Within PBEsol on r2SCAN+rVV10 geometries, an isolated slab with 8 metal-atom layers built from bulk P21/c Hf$_{0.5}$Zr$_{0.5}$O$_{2}$ in the (101) orientation (Hf and Zr on alternating planes, each surface covered with 3 H$_{2}$O per 41 Å² cell) (remark: the same calculation in r2SCAN+rVV10 missed its lab check) is found to have a surface formation energy (mean of both faces, relative to the crystal and free H2O at 0 K) of 0.0 J/m2 and a binding energy per adsorbed H$_{2}$O relative to the pristine film (negative for favorable binding) of -1.464 eV.